DFT results

Within r2SCAN meta-GGA, Ba$_{5}$W$_{4}$O$_{15}$ in P6$_{3}$/mmc, hexagonal (remark: the magnetic order is undecided) is found to have a magnetic moment of 0.00 Bohr magnetons per atom. Within r2SCAN meta-GGA, Li$_{2}$AlB$_{2}$ in Cmmm, orthorhombic is found to have a magnetic moment of 0.00 Bohr magnetons per atom. Within r2SCAN meta-GGA, gallium(III) oxide (Ga$_{2}$O$_{3}$) in P6$_{3}$/mmc, hexagonal is found to have a magnetic moment of 0.00 Bohr magnetons per atom. Within r²SCAN+rVV10, MnW5Se12 in P-62m (remark: the magnetic order is undecided) is found to have a magnetic moment of 0.06 Bohr magnetons per atom. Within r2SCAN meta-GGA, YIr3B in Pc is found to have a magnetic moment of 0.00 Bohr magnetons per atom. CuPd(HCO$_{3}$)(NO$_{3}$)$_{3}$ in P2$_{1}$, monoclinic was studied in r²SCAN+U+rVV10 (remark: the magnetic order is undecided), where its magnetic moment equals 0.05 Bohr magnetons per atom. Mg$_{8}$Zn$_{3}$GaSe$_{12}$ in Cm, monoclinic was studied in HSEsol, where its magnetic moment equals 0.00 Bohr magnetons per atom. Within r2SCAN meta-GGA, YAu$_{3}$Zn$_{2}$ in Pmmn, orthorhombic is found to have a magnetic moment of 0.00 Bohr magnetons per atom. type-II clathrate germanium in Fd$\bar{3}$m, cubic was studied in r²SCAN+rVV10, where its magnetic moment equals 0.00 Bohr magnetons per atom. LiCdAlF$_{6}$ in P6$_{3}$22, hexagonal was studied in vdW-DF-cx, where its magnetic moment equals 0.00 Bohr magnetons per atom. Within r²SCAN+rVV10, radium nitrate (Ra(NO$_{3}$)$_{2}$) in Pa$\bar{3}$, cubic is found to have a magnetic moment of 0.00 Bohr magnetons per atom. BiGaSe$_{3}$ in Ama2, orthorhombic was studied in r²SCAN+rVV10, where its magnetic moment equals 0.00 Bohr magnetons per atom. Within r²SCAN+rVV10, vanadyl arsenate (VO(AsO$_{4}$)) in P2$_{1}$/c, monoclinic is found to have a magnetic moment of 0.00 Bohr magnetons per atom. SrO2 in P3121 was studied in r2SCAN meta-GGA, where its magnetic moment equals 0.00 Bohr magnetons per atom. Zn$_{4}$GeTe$_{5}$ in Imm2, orthorhombic was studied in r²SCAN+rVV10, where its magnetic moment equals 0.00 Bohr magnetons per atom. Within BEEF-vdW, Ca$_{3}$Pd$_{15}$Bi$_{2}$ in P6$_{3}$/mmc, hexagonal is found to have a magnetic moment of 0.00 Bohr magnetons per atom. Sc$_{4}$Se$_{5}$ in I4/m, tetragonal was studied in r2SCAN meta-GGA, where its magnetic moment equals 0.00 Bohr magnetons per atom. CsAsS6 in Pmn21 was studied in r²SCAN+rVV10, where its magnetic moment equals 0.00 Bohr magnetons per atom. Within r2SCAN meta-GGA, Mg2InAlO5 in R3m is found to have a magnetic moment of 0.00 Bohr magnetons per atom. AlNb$_{2}$N$_{3}$ in P6$_{3}$/mmc, hexagonal was studied in r2SCAN meta-GGA, where its magnetic moment equals 0.00 Bohr magnetons per atom. B$_{4}$As$_{3}$P in I$\bar{4}$2m, tetragonal was studied in r2SCAN meta-GGA, where its magnetic moment equals 0.00 Bohr magnetons per atom. Within r²SCAN+rVV10, β-PdBi$_{2}$ is found to have a magnetic moment of 0.00 Bohr magnetons per atom. Within r2SCAN meta-GGA, NiAs-type CuSn in P63/mmc is found to have a magnetic moment of 0.00 Bohr magnetons per atom. LiBaAgGeS$_{4}$ in P$\bar{4}$2$_{1}$m, tetragonal was studied in r²SCAN+rVV10, where its magnetic moment equals 0.00 Bohr magnetons per atom.